Q: What does HSE06 with spin–orbit coupling give for hole transport in CuPt-ordered Ga0.5Al0.5As?
A: The highest power factor over relaxation time (300 K) is 8.5 ×10¹⁰ W/(m K² s), the highest power factor over relaxation time (600 K) is 31 ×10¹⁰ W/(m K² s) and the highest power factor over relaxation time (900 K) is 61 ×10¹⁰ W/(m K² s).